Calculated properties

Calculations on adsorption structure of CF₂ on dehydrated a-SiO₂ bearing 1.4 free OH nm⁻² and strained, surface-exposed silicon atoms (coverage 0.69 per nm², reacted: its C on 1 O and 1 Si, inserted into a surface bond, and in the surface 1 Si-O bond opened) with HSE06-D3//r²SCAN+rVV10 (remark: the same calculation in r2SCAN+rVV10 missed its lab check; one small patch, and a learned potential made the glass; the surface is metastable, as it has a lower form; other products may be lower) yield an adsorption energy with surface reaction, referenced to the gas-phase molecule (exothermic negative) of -2.85 eV.